{"compound": "dissociative electron attachment to gas-phase RuO2F2 yielding O⁻ and RuOF2", "method": "B2GP-PLYP-D3(BJ)//ωB97X-D3(BJ)", "remark": "not checked against measurements", "thermochemical threshold E_th(0 K) [eV]": 2.59}
{"compound": "the gas-phase dissociative electron attachment e⁻ + BCl2(NMe2) → BCl2 + NMe2⁻", "method": "ωB97M-V//ωB97X-D3(BJ)", "remark": "not checked against measurements", "thermochemical threshold E_th(0 K) [eV]": 4.96}
{"compound": "dissociative ionization of gas-phase Sb(CF3)Cl2 by electron impact to give Sb(CF3)Cl⁺ + Cl + 2e⁻", "method": "r2SCAN-D4//ωB97X-D3(BJ)", "remark": "not checked against measurements", "thermochemical threshold E_th(0 K) [eV]": 12.12}
{"compound": "gas-phase reaction e + CCl2BrI → CClBrI + Cl⁺ + 2e", "method": "B2GP-PLYP-D3(BJ)//ωB97X-D3(BJ)", "remark": "this method's mean absolute error is over its lab check's limit", "thermochemical threshold E_th(0 K) [eV]": 15.69}
{"compound": "formation of the CH3CO⁺/O⁻ ion pair in electron collisions with free OAc molecules", "system": "parent molecule: the neutral radical of the acetato ligand", "method": "PBE0-D3(BJ)//ωB97X-D3(BJ)", "remark": "not checked against measurements", "thermochemical threshold E_th(0 K) [eV]": 10.18}
{"compound": "gas-phase dissociative electron attachment e⁻ + TiCl4(SMe2) → TiCl4⁻ + Me2S", "method": "PBE0-D3(BJ)//ωB97X-D3(BJ)", "remark": "not checked against measurements", "thermochemical threshold E_th(0 K) [eV]": -2.26}
{"compound": "gas-phase dissociative electron attachment e⁻ + Sn(hmds)2 → Sn(hmds)⁻ + hmds", "system": "hmds: bis(trimethylsilyl)amido", "method": "PBE0-D3(BJ)//ωB97X-D3(BJ)", "remark": "not checked against measurements", "thermochemical threshold E_th(0 K) [eV]": 2.14}
{"compound": "dissociative attachment of a free electron to CuF2 (gas phase, products CuF⁻ and F)", "method": "ωB97M-V//ωB97X-D3(BJ)", "remark": "not checked against measurements", "thermochemical threshold E_th(0 K) [eV]": 2.56}
{"compound": "dissociative electron attachment to gas-phase TiCl3(NH2) yielding Cl⁻ and TiCl2(NH2)", "method": "PBE0-D3(BJ)//ωB97X-D3(BJ)", "remark": "not checked against measurements", "thermochemical threshold E_th(0 K) [eV]": 0.43}
{"compound": "dissociative attachment of a free electron to SiH(OH)3 (gas phase, products Si(OH)3⁻ and H)", "method": "ωB97M-V//ωB97X-D3(BJ)", "remark": "not checked against measurements", "thermochemical threshold E_th(0 K) [eV]": 2.71}
{"compound": "the gas-phase ion-pair formation e⁻ + Co(CO)2(NO)(OH2) → Co(CO)(NO)(OH2)⁻ (as loosely held pieces) + CO⁺ + e⁻", "method": "ωB97M-V//ωB97X-D3(BJ)", "remark": "not checked against measurements; spin-contaminated", "thermochemical threshold E_th(0 K) [eV]": 14.09}
{"compound": "gas-phase reaction e + SiH3OO → SiH3O + O⁺ + 2e", "system": "parent molecule: silylperoxyl radical", "method": "B2GP-PLYP-D3(BJ)//ωB97X-D3(BJ)", "remark": "not checked against measurements", "thermochemical threshold E_th(0 K) [eV]": 16.17}
{"compound": "gas-phase dissociative electron attachment e⁻ + GaMe3(OH2) → GaMe2(OH2) + CH3⁻", "method": "ωB97M-V//ωB97X-D3(BJ)", "remark": "not checked against measurements", "thermochemical threshold E_th(0 K) [eV]": 3.27}
{"compound": "gas-phase dissociative ionization e⁻ + InMe2(CH2tBu) → InMe2⁺ + CH2tBu + 2 e⁻", "method": "ωB97M-V//ωB97X-D3(BJ)", "remark": "not checked against measurements", "thermochemical threshold E_th(0 K) [eV]": 8.47}
{"compound": "Co(CO)(NO)⁺ + N2 + 2e⁻ channel in electron ionization of gas-phase Co(CO)(NO)(N2)", "method": "ωB97M-V//ωB97X-D3(BJ)", "remark": "not checked against measurements; spin-contaminated", "thermochemical threshold E_th(0 K) [eV]": 7.70}
{"compound": "gas-phase dissociative electron attachment e⁻ + SeH(OEt) → Se(OEt)⁻ + H", "method": "B2GP-PLYP-D3(BJ)//ωB97X-D3(BJ)", "remark": "not checked against measurements", "thermochemical threshold E_th(0 K) [eV]": 1.08}
{"compound": "gas-phase dissociative ionization e⁻ + HNEtMe → CH3NHCHCH3 + H⁺ + 2 e⁻", "system": "parent molecule: ethylmethylamine", "method": "ωB97M-V//ωB97X-D3(BJ)", "thermochemical threshold E_th(0 K) [eV]": 17.27}
{"compound": "process e⁻ + ZnCl2(C2H4) → ZnCl2⁻ + C2H4 (DEA, gas phase)", "method": "ωB97M-V//ωB97X-D3(BJ)", "remark": "not checked against measurements", "thermochemical threshold E_th(0 K) [eV]": -0.77}
{"compound": "Co(CO)(NO)⁺ + PF3 + 2e⁻ channel in electron ionization of gas-phase Co(CO)(NO)(PF3)", "method": "PBE0-D3(BJ)//ωB97X-D3(BJ)", "remark": "not checked against measurements", "thermochemical threshold E_th(0 K) [eV]": 8.73}
{"compound": "gas-phase ion-pair formation e⁻ + SnMe(NMe2) → Sn(NMe2)⁺ + CH3⁻ + e⁻", "method": "CCSD(T)//ωB97X-D3(BJ)", "remark": "not checked against measurements", "thermochemical threshold E_th(0 K) [eV]": 8.71}
{"compound": "formation of the CHFI⁺/Cl⁻ ion pair in electron collisions with free CHFClI molecules", "method": "PBE0-D3(BJ)//ωB97X-D3(BJ)", "remark": "not checked against measurements", "thermochemical threshold E_th(0 K) [eV]": 8.01}
{"compound": "gas-phase reaction e + VF3 → VF2 + F⁺ + 2e", "method": "B2GP-PLYP-D3(BJ)//ωB97X-D3(BJ)", "remark": "not checked against measurements", "thermochemical threshold E_th(0 K) [eV]": 22.44}
{"compound": "the gas-phase dissociative ionization e⁻ + TeH(NHMe) → TeH + NHMe⁺ (rearranged) + 2 e⁻", "method": "ωB97M-V//ωB97X-D3(BJ)", "remark": "not checked against measurements", "thermochemical threshold E_th(0 K) [eV]": 7.78}
{"compound": "gas-phase dissociative electron attachment e⁻ + MoCpBr → MoBr⁻ + Cp", "method": "B2GP-PLYP-D3(BJ)//ωB97X-D3(BJ)", "remark": "not checked against measurements", "thermochemical threshold E_th(0 K) [eV]": 2.88}
{"compound": "gas-phase dissociative electron attachment e⁻ + GeCl3(StBu) → GeCl3 + StBu⁻", "method": "r2SCAN-D4//ωB97X-D3(BJ)", "remark": "not checked against measurements", "thermochemical threshold E_th(0 K) [eV]": 0.97}
{"compound": "gas-phase dissociative ionization e⁻ + MoCl(OMe) → MoCl⁺ + OCH3 + 2 e⁻", "method": "r2SCAN-D4//ωB97X-D3(BJ)", "remark": "not checked against measurements", "thermochemical threshold E_th(0 K) [eV]": 11.77}
{"compound": "the gas-phase dissociative electron attachment e⁻ + Ru(MeCp) → Ru + MeCp⁻", "method": "PBE0-D3(BJ)//ωB97X-D3(BJ)", "remark": "not checked against measurements; an atom's spin-orbit lowering may be too small", "thermochemical threshold E_th(0 K) [eV]": 1.48}
{"compound": "gas-phase dissociative electron attachment e⁻ + Hf(OMe)4(CO) → Hf(OMe)4⁻ + CO", "method": "PBE0-D3(BJ)//ωB97X-D3(BJ)", "remark": "not checked against measurements", "thermochemical threshold E_th(0 K) [eV]": 0.81}
{"compound": "gas-phase dissociative electron attachment e⁻ + MoCl3(OEt) → MoCl2(OEt)⁻ + Cl", "method": "ωB97M-V//ωB97X-D3(BJ)", "remark": "not checked against measurements", "thermochemical threshold E_th(0 K) [eV]": 1.60}
{"compound": "gas-phase dissociative electron attachment e⁻ + AlH3(PMe3) → AlH2(PMe3)⁻ + H", "method": "PBE0-D3(BJ)//ωB97X-D3(BJ)", "remark": "not checked against measurements", "thermochemical threshold E_th(0 K) [eV]": 2.93}
{"compound": "gas-phase dissociative ionization e⁻ + FeCpCl(CO)2 → FeCp(CO)2⁺ + Cl + 2 e⁻", "method": "r2SCAN-D4//ωB97X-D3(BJ)", "remark": "not checked against measurements", "thermochemical threshold E_th(0 K) [eV]": 10.39}
{"compound": "the gas-phase ion-pair formation e⁻ + TiCp(NH2)3 → Ti(NH2)3⁺ + Cp⁻ + e⁻", "method": "r2SCAN-D4//ωB97X-D3(BJ)", "remark": "not checked against measurements", "thermochemical threshold E_th(0 K) [eV]": 7.82}